Crystal & Symmetry & Case & Theory & Remark & Energy of substitution [eV] \\
\hline
GaInN2 & P3m1 & Si substituting for In, 1 in 9 & AM05 & doubtful: it includes the strain energy of another functional's geometry & -2.5 \\
HfTi5N6 & P-1, No. 2 & point defect O_N (next to 2 Hf and 4 Ti), 1/12 substitution & RPBE & doubtful: it includes the strain energy of another functional's geometry & -1.5 \\
NiCuSi & F-43m, No. 216 & point defect Au_Cu, 1/8 substitution & DFT-PBEsol & - & 0.3 \\
Cd2Zn2S3Se & P3m1, No. 156 & point defect Br_S (site 2 of 3), 1/12 substitution & DFT (LDA) & doubtful: it includes the strain energy of another functional's geometry & 1.3 \\
InGa2AlO6 & R3, No. 146 & point defect Sn_Ga (site 2 of 2), 1/8 substitution & DFT-PBE & doubtful & 2.3 \\
WSnS2Se2 & P3m1 & V substituting for W, 1 in 4 & DFT (LDA) & doubtful: it includes the strain energy of another functional's geometry & -0.8 \\
SrNbO3 & C2/m, No. 12 & point defect P_O (4-fold site), 1/18 substitution & DFT-PBEsol & doubtful: it includes the strain energy of another functional's geometry & 5.7 \\
GeSi5 & P2/m, No. 10 & point defect As_Ge, 1/4 substitution & AM05 & doubtful: it includes the strain energy of another functional's geometry & 0.4 \\
bcc W & - & point defect Cu_W, 1/32 substitution & SevenNet-l3i5 (machine-learned potential) & - & 1.6 \\
K2TaNbO6 & R3m, No. 160 & point defect Hf_Nb, 1/4 substitution & DFT-PBE & doubtful & -0.2 \\
Li2TaNbO6 & R3, No. 146 & point defect Pb_Li (site 1 of 2), 1/8 substitution & DFT-PBE & - & 4.5 \\
AlB2-type NbB2 & P6/mmm, No. 191 & point defect Ta_Nb, +1.2% (0001) epitaxial strain, dopant fraction 1/8 & TPSS & doubtful: it includes the strain energy of another functional's geometry & 0.1 \\